monoclinic Cd4Te3Se in #8 was studied in bond-order (force field), where its energy of mixing from CdSe and CdTe in the P63mc structure equals 11.42 meV/atom.